Computed values

| compound | symmetry | system | method | remark | result | experiment |
|---|---|---|---|---|---|---|
| Ni₃Fe | P4/nmm, tetragonal | - | r2SCAN | - | DOS near EF (about ±0.2 eV) 1.032 states/eV per atom; electron spin polarization in an energy window around EF -71.65 %; maximum site-projected spin moment 2.884 μB | Ni3Fe (Cu3Au type, Pm-3m): ordered moment 2.99 μB (for Fe, ordered state) |
| AgCrTiS₄ | P2/m, monoclinic | Mg at the Ag position (MgAg) (site 1 of 2), 1-in-4 replacement | LDA | doubtful: the moment doesn't fit the electron count, so bands are partly filled on this k-mesh | total spin moment ms of the cell 11.48 μB; maximum site-projected spin moment 2.828 μB | - |
| Sc₃Pd₂ | P4/mbm, tetragonal | - | r2SCAN+rVV10 | - | DOS near EF (about ±0.2 eV) 0.899 states/eV per atom | - |
| MgSn₄ZnO₆ | - | neutral Mg on the Sn site (MgSn) (site 3 of 4) in a sheet, periodic cell with 36 atoms | r2SCAN+D3(BJ) | doubtful | E_vac − E_VBM 5.33 eV | - |
| SrSn₃ | R3̄m, rhombohedral | - | vdW-DF2 | - | DOS near EF (about ±0.4 eV) 0.473 states/eV per atom | - |
| FeCoTe₄ | P2/m, monoclinic | - | r2SCAN | - | net spin moment 0.31 μB per atom | - |
| TaV₅C₆ | C2/m, monoclinic | (010) surface plane, film thickness 4.4 Å | HSEsol | - | WF 4.47 eV | - |
| Cd2Hg2STe3 | Cm | As substituting for Te (site 1 of 3), 8.33% As | r2SCAN+D4 | - | theoretical gap between the highest occupied and lowest unoccupied levels 0.000 eV | - |